DFT results

At the WC level, a 2D sheet of Zn₂PI (two monolayers stacked with a 180° twist, iodine above phosphorus) shows a calculated E_g^dir of 0.698 eV.
According to PBEsol, a 2D sheet of cadmium dibromide (CdBr₂) has a calculated E_g^dir of 3.263 eV.
According to PBE, a 2D sheet of tungsten(IV) sulfide (WS₂) (bilayer, 0° twist, S atop S) has a calculated E_g^dir of 1.929 eV.
At the HSE06 level, a sheet of SnS2 (two layers, turned 180°, S over Sn) shows a calculated E_g^dir of 2.525 eV.